DFT results

Task: estimate the r²SCAN+rVV10 result for monoclinic C10H8N4O3S (P21, No. 4).
Answer: valence-band separation E_v1 − E_v2 0.00 eV

Task: estimate the DFT (r2SCAN) result for Hg2CdF6 (P42/mnm).
Answer: valence-band separation E_v1 − E_v2 0.13 eV

Q: What does DFT (r2SCAN) give for hexagonal SrCuAs (strontium copper arsenide) (P63/mmc, No. 194)?
A: The valence-band separation E_v1 − E_v2 is 0.00 eV.

Q: What does r²SCAN+rVV10 give for monoclinic CsBaCuBr4 (cesium barium copper bromide) (P21/m, No. 11)?
A: The valence-band separation E_v1 − E_v2 is 0.00 eV.

Task: estimate the DFT (r2SCAN) result for tetragonal Ba3Sc2O5Te (P4/mmm, No. 123).
Answer: valence-band separation E_v1 − E_v2 0.00 eV

Task: estimate the r²SCAN+rVV10 result for trigonal SrMg5Sb4 (strontium magnesium antimonide) (P-3m1, No. 164).
Answer: valence-band separation E_v1 − E_v2 0.14 eV

Task: estimate the r²SCAN+rVV10 result for rhombohedral CsTlCl2 (cesium thallium chloride) (R-3m, No. 166).
Answer: valence-band separation E_v1 − E_v2 0.94 eV

Q: What does DFT (r2SCAN) give for tetragonal PbO2 (lead oxide) (I41/amd, No. 141)?
A: The valence-band separation E_v1 − E_v2 is 0.00 eV.

Task: estimate the r²SCAN+rVV10 result for rhombohedral LiBr3 (lithium bromide) (R-3m, No. 166).
Answer: valence-band separation E_v1 − E_v2 0.00 eV

Task: estimate the r²SCAN+rVV10 result for C24H22O4 (P-1).
Answer: valence-band separation E_v1 − E_v2 0.07 eV

Q: What does DFT (r2SCAN) give for rhombohedral Al2O3 (aluminum oxide) (R-3, No. 148)?
A: The valence-band separation E_v1 − E_v2 is 0.00 eV.

Q: What does r²SCAN+rVV10 give for defect chalcopyrite CdAl2Se4 (I-4, No. 82)?
A: The valence-band separation E_v1 − E_v2 is 0.00 eV.

Task: estimate the r²SCAN+rVV10 result for triclinic C4H11NO6P2 (P-1, No. 2).
Answer: valence-band separation E_v1 − E_v2 0.13 eV

Task: estimate the DFT (r2SCAN) result for cubic Ti-Ir-Zn-Al compound TiIrZnAl (F-43m, No. 216).
Answer: valence-band separation E_v1 − E_v2 0.00 eV

Task: estimate the DFT (r2SCAN) result for orthorhombic TlTaS3 (thallium tantalum sulfide) (Pnma, No. 62).
Answer: valence-band separation E_v1 − E_v2 0.06 eV

Q: What does DFT (r2SCAN) give for orthorhombic Y3ONTe2 (Pnma, No. 62)?
A: The valence-band separation E_v1 − E_v2 is 0.00 eV.

Q: What does DFT (r2SCAN) give for orthorhombic KBeF3 (potassium beryllium fluoride) (P212121, No. 19)?
A: The valence-band separation E_v1 − E_v2 is 0.00 eV.

Q: What does DFT (r2SCAN) give for trigonal Cs2HoTmO4 (cesium holmium thulium oxide) (P-3m1, No. 164)?
A: The valence-band separation E_v1 − E_v2 is 0.08 eV.

Task: estimate the DFT (r2SCAN) result for monoclinic Ca2ScSbO6 (C2/m, No. 12).
Answer: valence-band separation E_v1 − E_v2 0.14 eV

Q: What does r²SCAN+rVV10 give for triclinic C24H42As2Br2Pd (P-1, No. 2)?
A: The valence-band separation E_v1 − E_v2 is 0.15 eV.

Q: What does DFT (r2SCAN) give for trigonal HgCdZnF6 (mercury cadmium zinc fluoride) (P-31c, No. 163)?
A: The valence-band separation E_v1 − E_v2 is 0.00 eV.

Task: estimate the DFT (r2SCAN) result for rhombohedral BaMgBe2Cl8 (barium magnesium beryllium chloride) (R-3, No. 148).
Answer: valence-band separation E_v1 − E_v2 0.00 eV

Q: What does r²SCAN+rVV10 give for γ-CsPbI3 (Pnma)?
A: The valence-band separation E_v1 − E_v2 is 0.33 eV.

Task: estimate the DFT (r2SCAN) result for orthorhombic La4Au2O9 (lanthanum gold oxide) (Pbcn, No. 60).
Answer: valence-band separation E_v1 − E_v2 0.00 eV

Task: estimate the r²SCAN+rVV10 result for tetragonal GeS (P4/m, No. 83).
Answer: valence-band separation E_v1 − E_v2 0.00 eV

Q: What does DFT (r2SCAN) give for trigonal RbCdSbF6 (P3, No. 143)?
A: The valence-band separation E_v1 − E_v2 is 1.57 eV.

Task: estimate the DFT (r2SCAN) result for LiBaMoN3 (Cmcm).
Answer: valence-band separation E_v1 − E_v2 0.00 eV

Q: What does DFT (r2SCAN) give for KLiCd3O4 (Cm)?
A: The valence-band separation E_v1 − E_v2 is 0.01 eV.

Q: What does DFT (r2SCAN) give for monoclinic KCuMgS2 (potassium copper magnesium sulfide) (P2/c, No. 13)?
A: The valence-band separation E_v1 − E_v2 is 0.04 eV.

Task: estimate the r²SCAN+rVV10 result for monoclinic CsLuGeS3 (P21/m, No. 11).
Answer: valence-band separation E_v1 − E_v2 0.75 eV

Q: What does DFT (r2SCAN) give for monoclinic LiBa4Mo2N7 (lithium barium molybdenum nitride) (P2/c, No. 13)?
A: The valence-band separation E_v1 − E_v2 is 0.00 eV.

Q: What does r²SCAN+rVV10 give for CsRbNaSb (P-3m1)?
A: The valence-band separation E_v1 − E_v2 is 0.00 eV.